{"formula": "Ge1 Pt2 Si1", "sg": "#6", "case": "Al atom occupying a Si lattice site (Al(Si)) (next to 2 Ge and 6 Pt), doped with 12.5% aluminum", "xc": "GGA-PBE", "mean density of states in a window of roughly ±0.4 eV centred on E_F [states/eV per atom]": 0.254}
{"formula": "InAlZnO4", "sg": "R3m", "xc": "PET-OMat-S (machine-learned potential)", "atomic volume [Å³ per atom]": 11.6}
{"formula": "S2 Se1 Sn4 Te1", "case": "isolated sheet", "xc": "r2SCAN meta-GGA", "electron affinity (EA) [eV]": 3.37}
{"formula": "ZrTi3N4", "sg": "Cmmm", "xc": "GGA-PBE", "mean density of states in a window of roughly ±0.4 eV centred on E_F [states/eV per atom]": 0.422}
{"formula": "FeB-type TiSi", "sg": "Pnma", "case": "(100) surface, 9.7 Å film", "xc": "GGA-PBE", "remark": "doubtful: it includes the strain energy of another functional's geometry", "surface energy γ [J m⁻²]": 2.37}
{"formula": "Si7C4Ge3", "sg": "R3m", "case": "P substituting for C (site 4 of 4), 25% P", "xc": "GGA-PBE", "a [angstrom]": 3.473, "c-axis length [angstrom]": 63.45, "doped-site bond distance d_avg, averaged over the 4 nearest neighbours [angstrom]": 2.284, "ΔV_atom/V_atom [%]": 11.40}
{"formula": "Ge1 Si1", "sg": "#44", "xc": "GGA-PBEsol", "atomic volume [Å³ per atom]": 21.4}
{"formula": "cinnabar cadmium telluride(10-10)", "case": "film 9.1 angstroms in thickness", "xc": "GGA-PBEsol", "surface energy γ [J m⁻²]": 0.40}
{"formula": "Te (tellurium)", "sg": "#152", "experiment": "band gap 0.33 eV (0 K)", "xc": "HSE06 hybrid DFT", "theoretical minimum direct energy gap [eV]": 0.793}
{"formula": "Heusler Co2MnGa", "case": "neutral Co-site vacancy (V(Co)), 32-atom simulation cell", "xc": "GGA-PBEsol", "average outward relaxation of the first-neighbor shell around the defect [angstrom]": -0.089, "maximum atomic displacement in the host lattice [angstrom]": 0.109}
{"formula": "Al4 As3 P1", "sg": "#215", "xc": "GGA-PBEsol", "ΔE_f [eV per atom]": -0.47}
{"formula": "Hf1 Si2 Zr1(010)", "sg": "#26", "case": "film 5.3 angstroms in thickness", "xc": "MACE-MPA-0 (machine-learned potential)", "surface energy γ [J m⁻²]": 2.22}